Within r2SCAN, příbramite (copper antimony diselenide) (Pnma) (ε_biax = +3% in the (001) plane) is found to have a unit-cell edge length a of 6.584 Å, a unit-cell parameter b of 4.112 Å, a length of lattice vector c of 14.61 Å, a mass density of 5.762 g/cm³, an average nearest-neighbour interatomic distance of 2.473 Å and a smallest first-neighbour distance of copper of 2.419 Å.

Within PET-OMat-S (machine-learned potential), Ni4AgCo5 (P3m1) is found to have a softest optical mode frequency at q = 0 (negative if unstable) of 38.52 1/cm.